| compound | space group | functional | result |
|---|---|---|---|
| B1 Ba2 Cl17 Zr6 | I4/m, tetragonal | r2SCAN+rVV10 | Ba c-axis RMS displacement at 298 K 0.127 Å; rms displacement of Ba perpendicular to c at 298 K 0.163 Å; Zr c-axis RMS displacement at 298 K 0.090 Å; rms displacement of Zr perpendicular to c at 298 K 0.098 Å; B c-axis RMS displacement at 298 K 0.085 Å; rms displacement of B perpendicular to c at 298 K 0.096 Å |
| As2 Cu1 Mg2 O8 | P-1, triclinic | r2SCAN | square root of the a-axis mean-square displacement of As at 298 K 0.066 Å; r.m.s. amplitude of vibration of arsenic parallel to the b axis at 298 K 0.072 Å; As c-axis RMS displacement at 298 K 0.072 Å; square root of the a-axis mean-square displacement of O at 298 K 0.090 Å; r.m.s. amplitude of vibration of oxygen parallel to the b axis at 298 K 0.092 Å; O c-axis RMS displacement at 298 K 0.098 Å |
| BaErCuSe3 | Cmcm | r2SCAN+rVV10 | square root of the a-axis mean-square displacement of Cu at 298 K 0.127 Å; r.m.s. amplitude of vibration of copper parallel to the b axis at 298 K 0.117 Å; Cu c-axis RMS displacement at 298 K 0.114 Å; square root of the a-axis mean-square displacement of Se at 298 K 0.088 Å; r.m.s. amplitude of vibration of selenium parallel to the b axis at 298 K 0.093 Å; Se c-axis RMS displacement at 298 K 0.091 Å |
| Cl1 H2 Ho1 O2 | P21/m, monoclinic | r2SCAN+rVV10 | square root of the a-axis mean-square displacement of H at 298 K 0.167 Å; r.m.s. amplitude of vibration of hydrogen parallel to the b axis at 298 K 0.185 Å; H c-axis RMS displacement at 298 K 0.127 Å; square root of the a-axis mean-square displacement of Cl at 298 K 0.116 Å; r.m.s. amplitude of vibration of chlorine parallel to the b axis at 298 K 0.098 Å; Cl c-axis RMS displacement at 298 K 0.095 Å |
| Ba6 S3 Se2 Te1 | C2/m, monoclinic | r2SCAN+rVV10 | square root of the a-axis mean-square displacement of Se at 298 K 0.107 Å; r.m.s. amplitude of vibration of selenium parallel to the b axis at 298 K 0.106 Å; Se c-axis RMS displacement at 298 K 0.107 Å; square root of the a-axis mean-square displacement of S at 298 K 0.109 Å; r.m.s. amplitude of vibration of sulfur parallel to the b axis at 298 K 0.107 Å; S c-axis RMS displacement at 298 K 0.108 Å |
| Cr1 O6 Sc1 Te1 | P-31c, trigonal | r2SCAN+U | Sc c-axis RMS displacement at 298 K 0.061 Å; rms displacement of Sc perpendicular to c at 298 K 0.065 Å; Cr c-axis RMS displacement at 298 K 0.064 Å; rms displacement of Cr perpendicular to c at 298 K 0.051 Å; Te c-axis RMS displacement at 298 K 0.055 Å; rms displacement of Te perpendicular to c at 298 K 0.048 Å |
| Sc3AsTe3 | P63/m | r2SCAN+rVV10 | Sc c-axis RMS displacement at 298 K 0.092 Å; rms displacement of Sc perpendicular to c at 298 K 0.095 Å; As c-axis RMS displacement at 298 K 0.073 Å; rms displacement of As perpendicular to c at 298 K 0.090 Å; Te c-axis RMS displacement at 298 K 0.092 Å; rms displacement of Te perpendicular to c at 298 K 0.098 Å |
| Ca1 Ni2 O4 | P2/c, monoclinic | r2SCAN+U | square root of the a-axis mean-square displacement of O at 298 K 0.079 Å; r.m.s. amplitude of vibration of oxygen parallel to the b axis at 298 K 0.075 Å; O c-axis RMS displacement at 298 K 0.082 Å |
| Co1 Ge1 O6 Ru1 | P-31c, trigonal | r2SCAN+U | O c-axis RMS displacement at 298 K 0.074 Å; rms displacement of O perpendicular to c at 298 K 0.070 Å |
| Al2 C1 S1 | P-4m2, tetragonal | r2SCAN | Al c-axis RMS displacement at 298 K 0.071 Å; rms displacement of Al perpendicular to c at 298 K 0.070 Å; C c-axis RMS displacement at 298 K 0.074 Å; rms displacement of C perpendicular to c at 298 K 0.069 Å; S c-axis RMS displacement at 298 K 0.066 Å; rms displacement of S perpendicular to c at 298 K 0.072 Å |
| Cs2 F6 K1 Mn1 | I4/mmm, tetragonal | r2SCAN+U | F c-axis RMS displacement at 298 K 0.146 Å; rms displacement of F perpendicular to c at 298 K 0.152 Å |
| Tl2PtBr2Cl4 | I4/mmm | r2SCAN+rVV10 | Tl c-axis RMS displacement at 298 K 0.213 Å; rms displacement of Tl perpendicular to c at 298 K 0.183 Å; Pt c-axis RMS displacement at 298 K 0.110 Å; rms displacement of Pt perpendicular to c at 298 K 0.109 Å; Br c-axis RMS displacement at 298 K 0.116 Å; rms displacement of Br perpendicular to c at 298 K 0.170 Å |